Calculated properties

Within GGA-PBEsol, Zr2CO in P4/mmm, tetragonal is found to have an average DOS within approximately ±0.4 eV of the Fermi level of 0.360 states/eV per atom. Within GGA-PBEsol, alpha-elemental tantalum is found to have an average DOS within approximately ±0.4 eV of the Fermi level of 1.259 states/eV per atom, a G_VRH of 65.78 GPa, a VRH Young's modulus of 178.6 GPa, an elastic stiffness constant C11 of 284.2 GPa, an elastic stiffness constant C12 of 170.2 GPa and an elastic stiffness constant C44 of 72.39 GPa. Experimentally, it has a shear modulus of 68.61 GPa (cubic, 298 K), a Young's modulus of 186.2 GPa (bcc), a C11 of 260.9 GPa (single crystal, 300 K, adiabatic), a C12 of 154.46 GPa (cubic, single crystal, 298 K) and a C44 of 82.49 GPa (single crystal, 300 K). Within GGA-PBE, a neutral Zn-on-Al antisite in Ni3Zn2Al in P4/mmm (24-atom cell) is found to have an average DOS within approximately ±0.4 eV of the Fermi level of 0.458 states/eV per atom. Within GGA-PBE, Al substituting for Ge (Al_Ge) in BaPbGe2O6 in P4/mmm, tetragonal (doped with 25% aluminum) is found to have an average DOS within approximately ±0.4 eV of the Fermi level of 0.269 states/eV per atom. C substituting for N (C_N) (next to 3 Mn and 3 Mo) in MgMnMo2N4 in P-3m1, trigonal (doped with 6.25% carbon) was studied in r²SCAN, where its average DOS within approximately ±0.4 eV of the Fermi level equals 0.176 states/eV per atom, its spin polarisation near the Fermi level equals -6.31 %, its net spin magnetic moment per cell equals 18.8 μB and its largest on-site spin moment equals 3.969 μB. Within GGA-PBE, the MnP-type cobalt monoarsenide (010) surface (5.2 Å slab) is found to have an average DOS within approximately ±0.4 eV of the Fermi level of 0.875 states/eV per atom, a spin polarisation near the Fermi level of -17.02 % and a largest on-site spin moment of 0.575 μB. A neutral B vacancy defect (Vac_B) (site 2 of 2) in YSc3B8 in P6/mmm, hexagonal (24 atoms per supercell) was studied in rev-vdW-DF2, where its average DOS within approximately ±0.4 eV of the Fermi level equals 0.338 states/eV per atom. Within LDA, Pt4Ag4Mg3Pb in Pmm2, orthorhombic is found to have an average DOS within approximately ±0.4 eV of the Fermi level of 0.369 states/eV per atom. Within r²SCAN, Pd2SiGe in Pmc21 is found to have an average DOS within approximately ±0.4 eV of the Fermi level of 0.252 states/eV per atom. Within rVV10, C substituting for N (C_N) (next to 6 W) in TaW2N3 in P-6m2, hexagonal (substituted fraction x = 1/12) is found to have an average DOS within approximately ±0.4 eV of the Fermi level of 0.427 states/eV per atom. WVS4 in P-6m2, hexagonal was studied in PBE+D3(BJ), where its average DOS within approximately ±0.4 eV of the Fermi level equals 0.296 states/eV per atom, its spin polarisation near the Fermi level equals -19.17 % and its largest on-site spin moment equals 0.605 μB. Within GGA-PBEsol, a neutral W vacancy defect (Vac_W) in WTiO4 in Pnc2, orthorhombic (24 atoms per supercell) (remark: doubtful) is found to have an average DOS within approximately ±0.4 eV of the Fermi level of 0.302 states/eV per atom. Within GGA-PBE, TaNbCN in P3m1, trigonal ((0001) biaxial strain, ε_∥ = -0.5%) is found to have an average DOS within approximately ±0.4 eV of the Fermi level of 0.386 states/eV per atom. TaNb5O9Se3 in P31m, trigonal was studied in PBE+D3(BJ), where its average DOS within approximately ±0.4 eV of the Fermi level equals 0.643 states/eV per atom and its energy of mixing ΔE_mix (reference states: Ta2O3Se and Nb2O3Se, both in space group P3m1) equals -2.985 meV per atom. Within r²SCAN, In3NPAs in P3m1, trigonal is found to have an average DOS within approximately ±0.4 eV of the Fermi level of 0.085 states/eV per atom. Sn substituting for W (Sn_W) (site 1 of 2) in MoW2N3 in P31c, trigonal (substituted fraction x = 1/12) was studied in TPSS, where its average DOS within approximately ±0.4 eV of the Fermi level equals 0.445 states/eV per atom.